Simulation summary

Si vacancy close to the SiO2/strained Si0.75Ge0.25(001) interface (in-plane lattice constant of Si), 8.9 Å from interface 2 on the Si0.75Ge0.25 side, at a site with 1 Ge and 3 Si nearest neighbours; TASK (remark: one site in one model; not converged with the cell's size; the same calculation in HSE06 missed its lab check); effective correlation energy U (charge +1) 0.34 eV